With PBE, we obtain for ZnTi4SiC2 in P-6m2 a cell length a of 3.055 angstrom and a lattice parameter c of 13.27 angstrom.
Calculations on C substituting for N in Li2MnN2 in P-3m1 (12.5% C) with r2SCAN yield a cell length a of 3.027 angstrom, a lattice parameter c of 5.290 angstrom, an average bond length at the dopant site (6 nearest neighbors) of 2.016 angstrom and a ΔV_atom/V_atom of 1.526 %.